Task: estimate the HSE result for CdSnS3 [R-3].
Answer: computed direct band gap 1.65 eV

Task: estimate the HSE result for HgGeTe<sub>5</sub> [I-4].
Answer: computed direct band gap 0.86 eV

Task: estimate the HSE result for Na<sub>6</sub>MgCl<sub>8</sub> [Fm-3m].
Answer: computed direct band gap 6.66 eV

Task: estimate the HSE result for Ca<sub>2</sub>BCF<sub>3</sub> [P4/mbm].
Answer: computed direct band gap 0.79 eV